Task: estimate the rev-vdW-DF2 result for HCOOH adsorbed on the MeCp-precovered Rh(211) surface (1.7 MeCp/nm²) (1.78 nm² of surface per periodic cell) (remark: this method missed its lab check on clean surfaces; the layer has a lower arrangement that the search missed; the clean surface's cell may differ in width).
Answer: coverage-induced change in adsorption energy from the clean surface (positive if weaker) -0.02 eV

Task: estimate the r2SCAN on r2SCAN+rVV10 geometries result for a surface Pd atom (bonded to 9 Pd, and to C of the adsorbate; 0.2 Å above the adsorbate-free surface's top heavy atom; one of 2 alike) beside reacted AlEt3 (split into C2H5Al (on Pd) and 2 × C2H5 (on Pd)) on clean Pd(111) (adsorbate coverage of 0.95 per nm²) (remark: other products may be lower).
Answer: ground-state Bader charge of Pd 0.07 e and net Bader charge of the core-ionized palladium atom, core-hole charge included 0.21 e

Task: estimate the transition-state theory on PBEsol result for a single Ta adatom at an A step (with a square microfacet) of Pt(111) (remark: the same calculation in r2SCAN+rVV10 missed its lab check on barriers; the adatom is metastable, as it's lower once it enters or rearranges the surface; the prefactor is assumed, and may be tenfold off; only a scale, as the barrier is under 3 kT).
Answer: exchange rate per path for step descent at 25 °C 1e+12 s⁻¹, exchange rate per path for step descent at 100 °C 1.3e+12 s⁻¹, exchange rate per path for step descent at 250 °C 1.6e+12 s⁻¹ and exchange rate per path for step descent at 400 °C 1.9e+12 s⁻¹

Q: What does DFT (PBEsol) give for the band of the bend of CH bonded to two C (the 4th highest in wavenumber of 8 such; 2 modes per cell) at the reacting site after the step O-H* + SiPh(OMe)3 → O-SiPh(OMe)2* + MeOH on α-cristobalite SiO2(101) with 4.9 single silanols per nm² (1.6 nm² cell) (remark: such values missed their lab check in r2SCAN+rVV10; another conformer than in r2SCAN+rVV10; the product may have lower forms)?
A: The intensity-weighted average harmonic wavenumber is 977 cm-1.

Task: estimate the r2SCAN+rVV10 result for the band of the skeletal bend at CH bonded to two C (mixed with the C-C stretch of CH bonded to two C; skeletal bend at C bonded to two C and Si; the 2nd highest in wavenumber of 4 such; one mode per cell) at the reacting site after the step O-H* + SiPh(OMe)3 → O-SiPh(OMe)2* + MeOH on hydroxylated α-Al2O3(0001), with 15.3 bridging OH per nm² (1.4 nm² cell) (remark: such values missed their lab check in r2SCAN+rVV10; the product may have lower forms).
Answer: harmonic normal-mode frequency 1017 cm-1 and harmonic frequency of the deuterated isotopologue (D replacing H) 974 cm-1

Task: estimate the r2SCAN meta-GGA result for Cl at the (20-21)[1-210] symmetric tilt grain boundary of hcp Ru (one impurity atom per 0.72 nm²) (remark: this method missed its lab check).
Answer: lowest segregation energy, referenced to a substitutional site in bulk Ru (negative values favour segregation) -1.48 eV

Task: estimate the r2SCAN meta-GGA result for N-on-O substitutional defect near the amorphous Al2O3/amorphous InGaZnO4 heterointerface (within a-Al2O3, 5.2 Å beyond interface 2, first shell of 3 Al) (remark: one site in one model; shallow levels aren't counted; a nearby site is lower; a lower state of another sort isn't counted; includes a wider rearrangement of the stack; a more oxidized form may be more stable).
Answer: stable charge state at the VBM of amorphous InGaZnO4 5 e and equilibrium charge state at EF = EC in a-InGaZnO4 0.00 e

Q: What does r2SCAN+rVV10 give for the band of the antisymmetric deformation of GeH3 bonded to Si (4 modes per cell) at the reacting site after the step Ge2H6(g) → GeH3* + GeH3* (at an adatom and the nearest rest atom (bare Si and bare Si)) on clean Si(111)-2×2 with adatoms (1.5 nm² cell) (remark: the product may have lower forms)?
A: The intensity-weighted average harmonic wavenumber is 874 cm-1 and the harmonic frequency of the deuterated isotopologue (D replacing H) is 621 cm-1.

Task: estimate the PBE0-D3(BJ)//ωB97X-D3(BJ) result for the gas-phase dissociative ionization e⁻ + Pt(OH)(hfac) → Pt(OH)⁺ + hfac + 2 e⁻ (hfac: hexafluoroacetylacetonato) (remark: not checked against measurements).
Answer: thermochemical onset at 0 K 12.74 eV

Q: What does ωB97X-D3(BJ) (ωB97X-V for some structures) give for the gas-phase reaction Ru(C2H5)Cp(CO)2 + Si(OH)3(Si(OH)3) → Ru(Si(OH)3)(C2H5)(CO)2 + Si(OH)3(cyclo[CHCHCHCHCH]) (second reactant: a molecular model of an oxygen vacancy, which is an Si-Si bond; surface modeled: silica)?
A: The S(products) − S(reactants) at 298 K and 1 bar is 10.6 J/(mol K) and the ZPE contribution to the enthalpy of reaction is -7.9 kJ/mol.

Task: estimate the r2SCAN+rVV10//rev-vdW-DF2 result for the reaction SiH3N(CH3)2* → SiH2N(CH3)2* + H* on Si-terminated NiSi2(111) precovered with 3.5 N(CH3)2 per nm² (1.15 nm² cell) (remark: the same calculation in rev-vdW-DF2 missed its lab check on clean surfaces' barriers).
Answer: Ea from the adsorbed reactant 0.83 eV and TS energy vs. gas-phase reactant 0.34 eV

Task: estimate the ωB97X-D3(BJ) result for gaseous NbCl5(C2H4)⁺ (doublet, rearranged, cation of: pentachloro(ethylene)niobium).
Answer: ZPE correction 1.632 eV

Task: estimate the RPBE on rescaled rev-vdW-DF2 geometries result for bulkward diffusion of F at RuSi(110) with the CsCl structure (Ru/Si termination) (F coverage 1.4 atoms/nm², from the most stable surface site to the most stable subsurface site up to 2.15 Å deep) (remark: not checked against measurements; the shallow and deep sites lie at nearly one depth; the saddle leads to a state with a displaced host atom).
Answer: overall activation energy (no ZPE) 5.37 eV

Q: What does HISS + one-dimensional multiphonon theory with HSE06 coupling give for Cr on Ti's site in rutile TiO2 (P42/mnm) (net spin 0 μB at charge +2 and 1 μB at charge +1) (remark: a lower electronic state was found; depends on the cell's size; the host also self-traps holes; other routes probably dominate; such values missed their lab check badly, and real capture can be far faster)?
A: The direct multiphonon hole capture cross-section at room temperature, charge state +1 is 1.1e-20 cm².

Q: What does HSE06 on r2SCAN geometries give for an O atom (bonded to 2 In and 2 Ga; 3.27 Å from the defect) at an O vacancy (charge +2; the missing O was bonded to 1 In and 2 Ga; nearest metals Ga at 2.3 Å, Ga at 2.4 Å, In at 2.6 Å, Zn at 2.8 Å and Ga at 3.1 Å) in amorphous mixed oxide of indium, gallium and zinc in the atomic proportions 2:3:1 (remark: such values missed their lab check; a learned potential made the glass; includes a lasting rearrangement of the glass)?
A: The ¹⁷O quadrupolar coupling constant C_Q is 3.89 MHz.

Q: What does PBEsol + Kubo-Greenwood give for a random distribution of Ti on the Ni sublattice of NiSi (Pnma, orthorhombic) (mean over directions with stationary atoms, defect-to-lattice-site ratio 6.2:100, or 12% of the nickel positions) (remark: a cell changed shape, which a film might not allow)?
A: The electrical resistivity in the T → 0 limit is 170 μΩ-cm and the concentration-normalised residual resistivity of the defects is 27 μΩ cm per % of sites.

Q: What does HSE06 ΔSCF on r2SCAN+rVV10 geometries give for a C atom (in C4H10Ga; bonded to 3 H and C; 2.4 Å above the adsorbate-free surface's top heavy atom) of reacted GaEt3 (split into C4H10Ga (on O) and C2H5 (on Ga)) on clean β-Ga2O3(010) surface (adsorbate coverage of 0.73 per nm²) (remark: not checked against measurements; the surface is metastable, as it has a lower form; other products may be lower)?
A: The shift in carbon 1s binding energy from that of carbon bonded to 3 H and one C in gaseous triethylgallium (TEG) is -0.24 eV.

Task: estimate the r2SCAN meta-GGA result for Ge impurity in AlMo3 (Pm-3n, cubic) (chemical-potential range limited by precipitation of the pure elements or by vacancies forming spontaneously, without other compounds as competing phases) (remark: this method missed its lab check; this route is in doubt).
Answer: Q (V_Mo mechanism, equilibrium, Mo-rich, from the most stable site) 7.43 eV and equilibrium activation energy for diffusion by the Mo vacancy mechanism, relative to its most stable site (Al-rich limit) 5.72 eV

Q: What does r2SCAN meta-GGA give for (10-10) cleavage through a layer of substitutional P on N sites in NTa (P-6m2, hexagonal) (WC-type lattice, P density 2.95 nm⁻² or 1 in 4 primitive plane cells, charge-neutral cell, cut between atomic layers 1.70 Å apart, exposing N on one side and Ta on the other) (remark: r2SCAN probably overstates the clean faces' magnetism; the guest affects this cut only indirectly)?
A: The tensile stress across the cleavage plane when rigidly opened by 2.2 Å is 2.35 GPa.

Q: What does RPBE on r2SCAN geometries give for Fe diffusing by the vacancy mechanism in CTa (Fm-3m, cubic) (substitutional on the Ta site, paired with a Ta vacancy, chemical potentials limited by the elemental phases or spontaneous vacancy formation, competing compounds neglected) (remark: the same calculation in r2SCAN missed its lab check; diffusion in real samples may be far faster)?
A: The activation energy for diffusion including vacancy formation in the tantalum-rich limit is 6.69 eV and the activation energy for diffusion including vacancy formation in the carbon-rich limit is 6.27 eV.

Q: What does PBEsol on HSE06 geometries give for the O–vacancy complex (O_{N}–V_{N}) in GaN (charge +1, spin 1/2, about Cs symmetry, nucleus: O with 4 Ga at 1.97 to 2.10 Å, part of the defect, 2.1 Å from the atom with the most spin)?
A: The isotropic ¹⁷O hyperfine constant A_iso is -111 MHz, the ¹⁷O anisotropic HFCC A_aniso (A∥ = A_iso + 2A_aniso) is -7.87 MHz, the ¹⁷O quadrupole coupling constant is 1.14 MHz and the N↑ − N↓ in the atom's Voronoi cell is 0.071 electrons.

Q: What does r2SCAN ΔSCF give for a Ga atom (neighbours O at 1.86, 1.90 and 1.91 Å; H at 1.56 Å; nearest metal Ga at 2.93 Å; 1.56 Å from the defect) at an O vacancy holding one H (charge -1; as H on metal; the missing O was bonded to 1 Ga and 3 Zn; nearest metals Ga at 1.8 Å, Zn at 2.6 Å, Zn at 2.6 Å, Zn at 2.7 Å and Ga at 2.8 Å) in amorphous GaZnO_x (Ga/Zn = 1/1) (remark: not checked against measurements; a learned potential made the glass; metals trap two of the electrons; includes a lasting rearrangement of the glass; without the cell's charged background, about 0.2 eV higher per unit of positive charge)?
A: The ΔEB(Ga 2p) with respect to the pristine-film Ga average is 0.54 eV.

Q: What does HSE06 hybrid DFT give for Pd on C's site in C (Fd-3m) (charge 0, spin 1, about C3v symmetry)?
A: The summed spin population Σρ(C) is 1.50 electrons and the summed spin population Σρ(Pd) is 0.50 electrons.

Q: What does rev-vdW-DF2 give for substitutional Rh on the Si site 4.5 Å below the Mo/Si-terminated (110) surface of tetragonal MoSi2 (remark: this method missed its lab check on pure metals)?
A: The substitutional formation energy E_form (Rh supplied by solid rhodium, Si removed to solid silicon) is 2.46 eV.

Q: What does HSE06 hybrid DFT give for a near-interface N vacancy complexed with 2 F atoms for SiO2 on the polar faces of GaN (Ga-face GaN(0001)/SiO2, interface no. 1, 1.3 Å on the GaN side) (remark: one site in one model; this method missed its lab check)?
A: The one third of the trace of the 69Ga hyperfine tensor A, atom with the most spin, charge state 0 is 4279.7 MHz.

Q: What does transition-state theory on PBEsol with r2SCAN+rVV10's prefactor give for a single Pt adatom at a close-packed step of Ag(100) (remark: the same calculation in r2SCAN+rVV10 missed its lab check on barriers; the adatom is metastable, as it's lower once it enters or rearranges the surface)?
A: The step-edge diffusion hop rate per path along the lower side of the step at 25 °C is 150 s⁻¹, the step-edge diffusion hop rate per path along the lower side of the step at 100 °C is 17000 s⁻¹, the step-edge diffusion hop rate per path along the lower side of the step at 250 °C is 3.8e+06 s⁻¹ and the step-edge diffusion hop rate per path along the lower side of the step at 400 °C is 7.6e+07 s⁻¹.

Q: What does r2SCAN meta-GGA give for Zn2SnO4 (P4122) with Zr on 6.25% of the Zn sites (1.5×10²¹ cm⁻³) (periodic array of neutral dopants, site beside 6 O, at the undoped r2SCAN lattice, site symmetry 2, no spin-orbit coupling) (remark: not checked against measurements; another form is close in energy, and other methods may prefer it)?
A: The rms electron–impurity matrix element times supercell volume at momentum transfer 0.81 Å⁻¹, 1.69 eV from the band edge is 26 eV Å³.

Q: What does PBEsol on r2SCAN geometries give for Ag impurity in NbSi2 (P6222, hexagonal) (chemical-potential range limited by precipitation of the pure elements or by vacancies forming spontaneously, without other compounds as competing phases) (remark: not checked against measurements)?
A: The equilibrium interstitial diffusion activation energy Q in the Nb-rich limit, measured from its lowest-energy site is 4.35 eV and the equilibrium interstitial diffusion activation energy Q in the Si-rich limit, measured from its lowest-energy site is 3.93 eV.

Q: What does r2SCAN on HSE06 geometries give for Al on Si's site next to B on Si's site in β-Si3N4 (P63/m) (charge -1, spin 1/2, about Cs symmetry, nucleus: Si with 4 N at 1.71 to 1.78 Å, 1.78 Å from the atom with the most spin) (remark: the isotropic part lacks core polarization)?
A: The ²⁹Si Fermi contact term is 29.3 MHz and the anisotropic ²⁹Si hyperfine constant b (A∥ = a + 2b) is -0.50 MHz.

Task: estimate the r2SCAN meta-GGA result for SZn (P63mc, hexagonal) (B4 structure, tensile axis ∥ [2-1-10], uniaxial stress state).
Answer: frequency of the softest non-translational phonon mode in a small supercell under 22.5% tensile strain (negative values denote imaginary modes) 0.85 THz

Q: What does ωB97M-V//ωB97X-D3(BJ) give for the gas-phase proton-transfer reaction IrClF5 + HCl → IrCl2F4 + HF (remark: this method missed its lab check on activation energies; one step's saddle wasn't found in DFT; strong spin-orbit coupling is left out)?
A: The H(TS) − H(separated reactants) at 298 K, quartet path, step 2 of 2 is 51.5 kJ/mol.

Q: What does r2SCAN on r2SCAN+rVV10 geometries give for a C atom (bonded to 3 H and N; C-N 1.44 Å) of intact adsorbed Al(NMe2)3 on bare CoSi2(111), ending in a Si-Co-Si trilayer (coverage 0.91 per nm²) (remark: the hole is probably overscreened in this small cell)?
A: The net Bader charge of the core-ionized carbon atom, core-hole charge included is -0.74 e and the change in adsorbate Bader electron population from the ground state to the core-hole state (overestimates electron transfer) is 0.38.